Simulation summary

r2SCAN+rVV10 predicts that Sc-doped antipolar orthorhombic Pbca Hf0.5Zr0.5O2 with 6.25% Sc on the cation sites and 1.56% charge-compensating O vacancies on the O sites (epitaxially strained to the (001) plane of the polar phase at +3% biaxial strain, in its own lowest-energy orientation, single Hf15Zr15Sc2O63 SQS) has a CN_eff(O) of 3.4 and a mean bond length at O sites of 2.155 angstrom.

HSE06 predicts that the Al(Si)-Cu(i) associate in alpha-quartz SiO2 (P3221) (charge +1, spin 1/2, about C1 symmetry, nucleus: O with 2 Si at 1.63 to 1.66 Å, 2.4 Å from the atom with the most spin) has a smallest-magnitude principal value of the ¹⁷O hyperfine tensor of -5.83 MHz, a ¹⁷O HFC principal value A_ii (second largest in magnitude) of -5.90 MHz, a principal component of A(¹⁷O) with the largest absolute value of -16.5 MHz and a core-polarization contribution to the ¹⁷O isotropic hyperfine coupling constant of 2.35 MHz.

r2SCAN on r2SCAN+rVV10 geometries gives a C atom (bonded to 3 H and N; one of 2 alike) of intact adsorbed 1,3-dimethylimidazol-2-ylidene on pristine copper (111) substrate (adsorbate coverage of 1.14 per nm²) (remark: the hole is probably overscreened in this small cell) a final-state partial charge on C from Bader analysis, including the charge of the core hole of -0.79 e and an extra electrons in the adsorbate's Bader volumes with the core hole relative to the ground state (overestimate of charge transfer) of 0.48.

ωB97X-D3(BJ) gives gaseous TaF4(NCO)⁺ (doublet, cation of: tetrafluoro(isocyanato)tantalum) a zero-point energy correction of 0.572 eV, a harmonic wavenumber of the lowest-frequency vibration of 39 1/cm and a highest ν_harm of 1964 1/cm.